Crystal; Space group; Case; Theory; Remark; net reaction energy per atom removed [eV]
amorphous HfF4; -; reaction Hf* + 4 F* + 2 Ga(NMe2)3(g) → Hf vacancy + HfF2(NMe2)2(g) + 2 GaF(NMe2)2(g) at a top Hf atom (originally bonded to 6 F), 1.39 nm² supercell; rev-vdW-DF2//r²SCAN+rVV10; "r2SCAN+rVV10 missed its lab check on which materials etch; one site of one small amorphous model"; 3.00
ZrF4 bulk phase; C2/c; etch reaction ZrF4(s) + 3 Hacac(g) → ZrF(acac)3(g) + 3 HF(g); HSE06-D3(BJ)//r²SCAN+rVV10; only r2SCAN+rVV10 has a lab check's verdict; 2.15
amorphous ZrF4; -; reaction Zr* + 4 F* + 2 HCl(g) → Zr vacancy + ZrF2Cl2(g) + 2 HF(g) at a top Zr atom (originally bonded to 6 F), 1.39 nm² supercell; RPBE//r²SCAN+rVV10; "r2SCAN+rVV10 missed its lab check on which materials etch; one site of one small amorphous model"; 1.81
bulk AlF3; R-3c; etch reaction AlF3(s) + CH3CN(g) → AlF3(CH3CN)(g); HSE06-D3(BJ)//r²SCAN+rVV10; only r2SCAN+rVV10 has a lab check's verdict; 1.70